Calculated properties

| Formula | Symmetry | Case | Method | IP [eV] |
|---|---|---|---|---|
| CsGaTe2 | C2/c, No. 15 | (010) slab | r2SCAN+rVV10 | 4.47 |
| wurtzite-stannite copper cadmium germanium sulfide | Pmn2_1, No. 31 | (010) slab | r²SCAN | 5.25 |
| BeTe | P42/mnm | (100) surface | r2SCAN+rVV10 | 5.68 |
| scandium orthoaluminate | C2/m, No. 12 | (100) slab | r²SCAN | 6.69 |